Computed values

copper peroxide [No. 136] by MACE-MPA-0 (machine-learned potential) → ΔEf -0.27 eV/atom
Cd₃PSb [No. 25], +1% equibiaxial strain in (001) by r²SCAN → density of states within about 0.2 eV of the Fermi energy 0.156 states/eV per atom
ordered Ge₀.₇₅Sn₀.₂₅ [No. 186] by GGA-PBE → ΔEf 0.05 eV/atom
silver(II) fluoride [No. 136] by PET-MAD-S 1.6 (machine-learned potential) (remark: doubtful: it includes the strain energy of another functional's geometry) → ΔE (vs. P21/c phase) 18.93 meV/atom